Simulation summary

When tetragonal Sb3Al2N5 (space group I-4m2, tetragonal) is calculated with HSE06 hybrid DFT, the calculated band gap is 0.00 eV.